Simulation summary

1. (1 1 0) tetragonal C1 N2 Nb1 Ti2 surface [No. 107], thickness t = 6.4 Å: r2SCAN meta-GGA calculated band gap 0.0 eV